Task: estimate the SevenNet-0 (machine-learned potential) result for a neutral Be self-interstitial (Beᵢ) in BBe₂CsF₂O₃ in R32 (pure-element reservoirs, 36-atom supercell).
Answer: E_f 2.64 eV

Q: What does DFT (LDA) give for a 2D sheet of BAs (boron monoarsenide) in P6₃/mmc (N = 3 layers) (remark: doubtful: the reference from which the result counts may be unsound)?
A: The energy of cleavage is 0.15 J m⁻².

Q: What does DFT (PBE) give for the As₂Pd₂Sr(100) surface in P4/nmm (film thickness 9.0 Å)?
A: The work function is 3.95 eV.

Q: What does DFT (r2SCAN) give for the (110) surface of PtAgCu2 in Pmm2 (4.4 Å film)?
A: The surface energy is 1.35 J m⁻².

Q: What does WC give for the (010) surface of α-PbO2-type GeO2 in Pbcn (8.1 Å film)?
A: The ionisation energy is 7.64 eV.

Q: What does DFT (PBEsol) give for the (010) surface of Zn2SSe in Pmc21 (13.7 Å film)?
A: The calculated Eg is 1.61 eV.

Q: What does HSE06@PBE give for a neutral Se vacancy (site 2 of 2) in In4TeSe2S in P3m1 (32-atom cell)?
A: The calculated largest gap near EF is 0.644 eV and the calculated highest occupied to lowest unoccupied eigenvalue gap is 0.644 eV.

Task: estimate the DFT (PBEsol) result for the Te₈WZr(100) surface in P422 (film thickness 19.4 Å).
Answer: work function 4.86 eV

Q: What does DFT (PBE) give for the As₃BGa₂(112̄0) surface in P3m1 (film thickness 5.8 Å) (remark: doubtful: the gap is so narrow that the bands may be crossed or inverted)?
A: The calculated lowest direct bandgap is 0.277 eV.

Q: What does DFT (PBE) give for the (11-20) surface of InBP2 in P3m1 (3.7 Å film)?
A: The ionisation energy is 5.25 eV.

Task: estimate the DFT (LDA) result for dhcp aluminium (remark: doubtful).
Answer: mean density of states in a window of roughly ±0.4 eV centred on EF 0.458 states/eV per atom

Q: What does HSE06@PBE give for Sn4SSe2Te in Pm?
A: The calculated lowest direct bandgap is 1.127 eV.

Q: What does DFT (PBEsol) give for hcp zinc metal in P6₃/mmc (remark: doubtful)?
A: The lattice parameter c is 4.783 Å.
As measured, it has a = 2.664, c = 4.946 Å (hexagonal).

Task: estimate the DFT (PBE) result for As₂NbO₁₀Ta in Pmc2₁ (remark: doubtful).
Answer: hole eff. mass (directional harmonic avg.) 2.342 mₑ

Q: What does DFT (r2SCAN) give for the (0001) face of Al₂S₃ (aluminium sulphide) in R3̄c (film thickness 8.2 Å)?
A: The conduction band minimum below the vacuum level is 4.49 eV.

Task: estimate the rev-vdW-DF2 result for a 2D sheet of AgP₂Se₆V in C2 (N = 2 layers) (remark: doubtful: the cells may differ in a second way, such as a distortion that only some of them made, so their differences needn't come from the stated change).
Answer: ionisation energy 5.24 eV

Q: What does DFT (LDA) give for the (100) surface of Cd3F2Br4 in I4/mmm (4.0 Å film)?
A: The conduction band minimum below the vacuum level is 4.69 eV.

Q: What does SevenNet-l3i5 (machine-learned potential) give for W substituting for Hf in HfTi2N3 in P-3m1 (1 in 4)?
A: The energy of substitution is 3.66 eV.

Q: What does PET-MAD-S 1.6 (machine-learned potential) give for a neutral Zr-site vacancy (VZr) in N₂NbZr in P3̄m1 (pure-element reservoirs, 32-atom supercell)?
A: The E_f is 3.54 eV.

Task: estimate the PBE0@PBE result for a neutral P-site vacancy (VP) in P₂SSi₂ in Cmc2₁ (30-atom supercell) (remark: doubtful).
Answer: calculated largest gap near EF 1.407 eV

Task: estimate the DFT (PBE) result for a Ti atom occupying a Ta lattice site (TiTa) (6-fold site) in CN₂Ta₃ in Cm (1/18 substitution).
Answer: a-axis lattice constant 5.203 Å, unit-cell parameter b 9.219 Å, lattice parameter c 2.931 Å, avg. dopant–NN distance (6 neighbors) 2.179 Å and ΔV_atom/V_atom -0.408 %

Q: What does DFT (PBEsol) give for Cd₄LaNaP₄ in P2/m?
A: The formation energy is -0.49 eV atom⁻¹.

Q: What does DFT (PBEsol) give for the neutral H interstitial (Hᵢ) in Al₂Cu in P3̄m1 (27-atom supercell under +2% (0001) biaxial strain ({111} of the parent cubic lattice))?
A: The mean density of states in a window of roughly ±0.4 eV centred on EF is 0.274 states/eV per atom.

Q: What does r2SCAN+rVV10 give for the (101̄0) face of MgS (magnesium monosulfide) in P6₃mc (film thickness 3.5 Å) (remark: doubtful: it includes the strain energy of another functional's geometry)?
A: The surface energy is 0.91 J m⁻².